{"formula": "alpha-quartz GeO2", "case": "Pt_Ge", "xc": "DD-RSH-CAM", "remark": "spin-orbit coupling matters here, and is left out; less sure for a partly filled d or f shell; the host's gap may be too wide", "transition level above valence band (+2/0) [eV]": 3.37, "transition level below conduction band (+2/0) [eV]": 5.00, "transition level above valence band (0/-1) [eV]": 4.87, "transition level below conduction band (0/-1) [eV]": 3.50, "transition level above valence band (-1/-2) [eV]": 6.75, "transition level below conduction band (-1/-2) [eV]": 1.63}
{"formula": "4H-SiC", "sg": "P63mc", "case": "P on Si's site next to a vacancy of Si, on the hexagonal site of Si and the quasi-cubic site of Si, net spin 3 μB at charge 0 and 2 μB at charge -1, in a metastable form at charge -1", "xc": "DFT (r2SCAN)", "remark": "the spin is unsure; this method missed its lab check", "transition level above valence band (0/-1) [eV]": 1.44, "transition level below conduction band (0/-1) [eV]": 1.17}